DFT results

PtSn4S8Se2 in Cm, free-standing 2D crystal, 2 layers thick | r²SCAN+D3(BJ) (remark: doubtful: the reference from which the result counts may be unsound) | electron affinity: 4.92 eV
PdNb(1 0 1) slab in P4/mmm, 13.8 Å thick film | HSE06 | theoretical band gap: 0.00 eV
Al2Au4ScMg in R-3m, V_Au (q = 0) (next to 4 Al, 6 Au, 3 Mg and 1 Sc), 32 atoms/cell | LDA | density of states within about 0.4 eV of the Fermi level: 0.415 states/eV per atom
Nb3WMo2 in Cmmm, (100) surface, 6.8 Å film | r²SCAN+SOC | density of states within about 0.2 eV of the Fermi level: 1.087 states/eV per atom
Pd5Ba in P6/mmm, Au_Pd (8-fold site), 1 of 30 replaced | r²SCAN | lattice constant a: 5.549 Å | lattice constant c: 4.364 Å | mean distance from the doped site to its 8 nearest neighbours: 2.774 Å | change in volume per atom: 0.487 %
AlGaMgSe3Te in P1, Ga_Te (q = 0), 35 atoms/cell | HSE06 | theoretical widest gap near the Fermi level: 1.276 eV | theoretical gap between filled and empty levels: 1.276 eV | net spin moment of the cell: 1 μB | largest spin moment on one atom: 0.212 μB
AgYS2(0 0 1) slab in P-42_1m, 12.2 Å thick film | HSE06 | electron affinity: 3.15 eV
MoRh2O6(0 0 1) slab in P4_2/mnm, 18.0 Å thick film | HISS (remark: doubtful) | theoretical smallest direct gap: 1.148 eV
Ni4ScMg3(1 1 0) slab in P4/mmm, 10.9 Å thick film | MACE-MPA-0 (machine-learned potential) | surface energy: 1.18 J/m2
NbTaN2(10-10) slab in P-62m, 5.9 Å thick film | r²SCAN+SOC (remark: doubtful) | density of states within about 0.2 eV of the Fermi level: 0.570 states/eV per atom
MoCa6O8 in Fm-3m, V_O (q = 0) (6-fold site), 30 atoms/cell | PBEsol | mean outward shift of the defect site's first shell of neighbours: 0.047 Å | largest shift of a host atom: 0.057 Å
AuPdSrAs2(1 0 0) slab in P4/nmm, 8.9 Å thick film | PBEsol | density of states within about 0.2 eV of the Fermi level: 0.406 states/eV per atom
In8N3As5 in Pmm2 | HSE06 | theoretical gap between filled and empty levels: 0.117 eV
niobium oxide dibromide, vanadium-for-Nb substitution in a sheet, 1 of 8 replaced | r²SCAN | electron affinity: 4.84 eV
Hg4SeS3 in Cm | PBEsol | shear modulus (Hill average): 15.03 GPa | Young's modulus (Hill average): 41.44 GPa | energy of mixing from HgSe and HgS in the P63mc structure: 4.611 meV/atom | Poisson's ratio (Hill average): 0.379 | longitudinal speed of sound in a polycrystal: 3.152 km/s | transverse speed of sound in a polycrystal: 1.393 km/s
Sn2CdZnSb4 in I-4 | r²SCAN | energy of formation: -0.09 eV/atom
AlGa2MgCa(1 0 0) slab in I-4m2, 8.5 Å thick film | MS0 (remark: doubtful) | density of states within about 0.2 eV of the Fermi level: 0.371 states/eV per atom
TaZr3N2(0 1 0) slab in Cmcm, 11.0 Å thick film | PBEsol | work function: 3.65 eV
Ag5Y2Mg in I4/mmm | HISS | density of states within about 0.4 eV of the Fermi level: 0.417 states/eV per atom
Sn2Ca(11-20) slab in R-3m, 11.1 Å thick film | PBEsol | work function: 3.87 eV
Nb2AsP in Pc, V_Nb (q = 0) (next to 4 As and 2 P), pure-element reservoirs, 32-atom supercell | HSE06 (remark: doubtful: it includes the strain energy of another functional's geometry) | defect formation energy: 4.49 eV
MgRa2F6 in I4/mmm | r²SCAN | theoretical smallest direct gap: 7.391 eV
In4Eu, (110)-oriented film, ca. 9 Å thick | HISS | density of states within about 0.2 eV of the Fermi level: 0.369 states/eV per atom | spin polarisation near the Fermi level: -3.79 % | largest spin moment on one atom: 7.047 μB
Sc2PtSn in P21/m, (010) surface, 6.6 Å film | r²SCAN | density of states within about 0.2 eV of the Fermi level: 0.517 states/eV per atom
indium phosphide, V_P (q = 0), 32 atoms/cell | PBEsol (remark: doubtful) | net spin moment of the cell: 0.309 μB | largest spin moment on one atom: 0.012 μB
Nb2AlScO8 in Cm, N_O (site 5 of 8), 1 of 32 replaced | PBEsol | net spin moment of the cell: 1 μB | largest spin moment on one atom: 0.573 μB
Sn3Pd2RhY3 in P-62m | r²SCAN+SOC (remark: doubtful: it includes the strain energy of another functional's geometry) | energy of formation: -1.01 eV/atom
GaNiTa(10-10) slab in P-62m, 5.4 Å thick film | HISS | density of states within about 0.2 eV of the Fermi level: 0.677 states/eV per atom
Sn3Pd2(0001) slab in P6_3/mmc, 13.0 Å thick film | r²SCAN | work function: 4.04 eV
WNiAl in Cmmm, (010) surface, 14.7 Å film | HSE06 | work function: 4.50 eV
Na3Fr2I5 in C2/m, Ca_Na (6-fold site), 1 of 9 replaced | HSE06 | theoretical widest gap near the Fermi level: 4.106 eV | theoretical gap between filled and empty levels: 0.000 eV
Sn2SiGe3 in Pmm2, Bi_Ge (next to 2 Ge and 2 Si), 1 of 12 replaced | HSE06 (remark: doubtful: it includes the strain energy of another functional's geometry) | substitution energy: 1.00 eV